Simulation summary

- Na₃ScAs₂ (#65): PW91 (remark: doubtful) density of states within about 0.2 eV of the Fermi energy 0.330 states/eV per atom